Computed values

Compound	Theory	Remark	Result
β-SiB3(010) on tetragonal CuInSe2(101)	r2SCAN+rVV10	-	ideal work of separation 1.90 J m-2; d_min (film–substrate) 2.11 Å; interfacial dipole 0.599 eV
trigonal CaZn2As2(0001) on rhombohedral Sb2Te3(0001)	r2SCAN+rVV10	-	ideal work of separation 0.487 J m-2; d_min (film–substrate) 2.83 Å; interfacial dipole 0.419 eV
hexagonal CdSe(11-20) with a cubic Ca3BiN(110) overlayer	r2SCAN+rVV10 with HSE06 band edges	-	hole barrier from the film into the substrate 1.87 eV; electron barrier from the substrate into the film 1.12 eV
Ag(111) in contact with Ga2O3(100) (β-gallia type)	r2SCAN+rVV10	this method failed a lab check: a work of adhesion's change between two substrates	ideal work of separation 0.690 J m-2; interfacial work of adhesion (bounded above by 2γ of the metal) 0.690 J m-2; wetting angle 116 °
tetragonal MoSi2(001) on cubic TaN(100)	r2SCAN+rVV10	-	ideal work of separation 3.29 J m-2; d_min (film–substrate) 1.80 Å; contact potential difference Φ(film) − Φ(substrate) 1.50 eV
GaAs/In0.625Ga0.375As0.125P0.875 heterojunction grown on GaAs(001)	HSE06 with spin–orbit coupling	-	electron barrier from the first layer into the second layer -0.0309 eV; hole barrier from the first layer into the second layer 0.305 eV; calculated energy gap of the first layer 1.30 eV; calculated energy gap of the second layer 1.58 eV
I4/mmm In(101) on Pm-3m RbMnF3(111)	r2SCAN+rVV10 with HSE06 band edges	this method failed a lab check: a barrier's change between two metals on one substrate	electron injection barrier 2.67 eV; hole injection barrier 2.82 eV
Mn5Si3-type Y5Si3(0001) on hexagonal CdS(0001)A	r2SCAN+rVV10	this method failed a lab check: work of separation	ideal work of separation 2.37 J m-2